DFT (r2SCAN) run on Sm₃MnAlS₇ (space group P6₃), at 300 K finished: 50% thermal conductivity accumulation frequency at 100 nm grain size = 40 cm-1, 90% thermal conductivity accumulation frequency at 100 nm grain size = 112 cm-1
r2SCAN+rVV10 run on h-BN (space group P6₃/mmc) finished: energy above the convex hull = 0.0 meV atom⁻¹, crystal binding energy relative to isolated atoms = 6.96 eV per atom, crystal density = 2.31 g/cm^3 [measured: cohesive energy = 6.6 eV per atom (hexagonal), density = 2.29 g/cm³ (hexagonal, specific gravity, displacement)]
r2SCAN+rVV10 run on Tl₂Hg₂PdCl₈ (space group C2/m) finished: rms atomic displacement of thallium per Cartesian direction at 298 K = 0.174 Å, rms atomic displacement of mercury per Cartesian direction at 298 K = 0.174 Å, rms atomic displacement of palladium per Cartesian direction at 298 K = 0.125 Å, rms atomic displacement of chlorine per Cartesian direction at 298 K = 0.167 Å
DFT (r2SCAN) run on Sr₂Bi₂O₂S₃ (space group C2/m), at 300 K finished: single-grain lattice thermal conductivity κl (a axis, 100 nm grain) = 0.94 W m-1 K-1, lattice contribution to the thermal conductivity along b within one grain of size 100 nm = 2.5 W m-1 K-1, c-axis lattice thermal conductivity of a single 100 nm grain = 0.76 W m-1 K-1